DFT results

At the r²SCAN level, Ge impurity at the hcp-Ru Σ13(31-40)[0001] STGB (substituting for Ru 0.9 Å from the boundary plane, one solute atom per 0.83 nm²) (remark: this method missed its lab check) shows an energy change on moving the solute from a substitutional site in bulk Ru to the segregation site of -0.59 eV.